Q: What does r2SCAN give for Ni₂Pd₄Au₃In₃ (P3m1, trigonal)?
A: The formation energy is -0.2 eV per atom.

Task: estimate the LDA result for Sn7S5Se2 (C2/m) (remark: doubtful: it includes the strain energy of another functional's geometry).
Answer: formation energy -0.4 eV per atom

Q: What does r2SCAN-L give for Pd₃TeSe₅ (R3, rhombohedral) (remark: doubtful: it includes the strain energy of another functional's geometry)?
A: The formation energy is -0.3 eV per atom.

Q: What does PET-OMat-S (machine-learned potential) give for CrNi3S4 (P-43m)?
A: The formation energy is -0.6 eV per atom.

Task: estimate the PET-OMat-S (machine-learned potential) result for TaNbCr₄Mo₂ (P4̄m2, tetragonal).
Answer: formation energy 0.1 eV per atom

Task: estimate the PET-OMat-S (machine-learned potential) result for PdSi3 (Pmmn).
Answer: formation energy 0.0 eV per atom

Q: What does PBEsol give for Sr₃PbTi₂O₉ (P3̄m1, trigonal)?
A: The formation energy is -2.7 eV per atom.

Q: What does PET-MAD-S 1.6+D3(BJ) (machine-learned potential) give for MgZn₂HgS₄ (I4̄, tetragonal)?
A: The formation energy is -1.0 eV per atom.

Task: estimate the r2SCAN result for SrCaCu₂Al₆ (Amm2, orthorhombic).
Answer: formation energy -0.3 eV per atom

Task: estimate the HSE06 result for Au₂PdIn (I4/mmm, tetragonal).
Answer: formation energy -0.4 eV per atom

Q: What does MS1 give for Au₄AgSn (C2/m, monoclinic) (remark: doubtful: it includes the strain energy of another functional's geometry)?
A: The formation energy is -0.1 eV per atom.

Q: What does HSE06 give for RhPt₅Ni₄ (P4/mmm, tetragonal)?
A: The formation energy is -0.3 eV per atom.

Q: What does r2SCAN+D3(BJ) give for AuCuCl6 (R-3) (remark: doubtful: it includes the strain energy of another functional's geometry)?
A: The formation energy is -0.4 eV per atom.

Task: estimate the PBEsol result for Mg₃NiAu₂ (P4/mmm, tetragonal).
Answer: formation energy -0.4 eV per atom

Task: estimate the HSE06 result for Ni₂CuIn₂ (P3m1, trigonal).
Answer: formation energy -0.1 eV per atom

Task: estimate the rev-vdW-DF2 result for ordered In₀.₂₅Ga₀.₇₅S (R3m, rhombohedral).
Answer: formation energy -0.7 eV per atom

Q: What does r2SCAN give for Hf₄Co (Ibam, orthorhombic) (remark: doubtful: it includes the strain energy of another functional's geometry)?
A: The formation energy is -0.1 eV per atom.

Task: estimate the HSE06 result for CoAl₆Ge₂ (P6̄, hexagonal) (remark: doubtful: it includes the strain energy of another functional's geometry).
Answer: formation energy 0.0 eV per atom

Task: estimate the AM05 result for Y₂Co₄In₃ (P3̄m1, trigonal) (remark: doubtful: it includes the strain energy of another functional's geometry).
Answer: formation energy -0.1 eV per atom

Q: What does PET-OMAD-S (machine-learned potential) give for La₂CdSi₂ (C2/m, monoclinic)?
A: The formation energy is -0.6 eV per atom.

Q: What does LAK give for SnCd3SeTe3 (Amm2) (remark: doubtful: it includes the strain energy of another functional's geometry)?
A: The formation energy is -0.4 eV per atom.

Task: estimate the r2SCAN result for ZrCrN₂ (P6̄, hexagonal).
Answer: formation energy -1.0 eV per atom

Q: What does MACE-MPA-0 (machine-learned potential) give for CuPTe₃ (Cmc2₁, orthorhombic)?
A: The formation energy is 0.1 eV per atom.

Task: estimate the PBEsol result for Cs₂KZrOF₅ (I4mm, tetragonal).
Answer: formation energy -3.2 eV per atom

Task: estimate the MS-PBEl result for Ta₄Pt₅ (I4/mmm, tetragonal) (remark: doubtful: it includes the strain energy of another functional's geometry).
Answer: formation energy -0.6 eV per atom

Task: estimate the OFR2 result for Pd₅Mn₂Sb (I4/mmm, tetragonal) (remark: not the ground state; doubtful: it includes the strain energy of another functional's geometry).
Answer: formation energy -0.3 eV per atom

Task: estimate the rev-vdW-DF2 result for Ni₂W₂S₃Se₅ (P3m1, trigonal).
Answer: formation energy -0.4 eV per atom

Q: What does PBEsol give for TiRuCoAl (Pmmm, orthorhombic)?
A: The formation energy is -0.7 eV per atom.

Q: What does PET-OMAD-S (machine-learned potential) give for AuHgS (Cmcm, orthorhombic) (remark: doubtful: it relaxed to a cell whose proportions differ from the given one's by over 8%)?
A: The formation energy is 0.0 eV per atom.

Q: What does PET-OMat-S (machine-learned potential) give for BaAlCuTe₂Se (Cmc2₁, orthorhombic)?
A: The formation energy is -0.8 eV per atom.

Task: estimate the PBEsol result for Ni₉ZnIn₂ (P4/mmm, tetragonal).
Answer: formation energy -0.1 eV per atom

Q: What does PBEsol give for Sr₄Bi₂O (I4/mmm, tetragonal)?
A: The formation energy is -1.5 eV per atom.